{"compound": "rhombohedral K₂Np(BO₃)₂", "space_group": "R3̄m", "method": "DFT-HSE06", "calculated least direct gap [eV]": 3.73}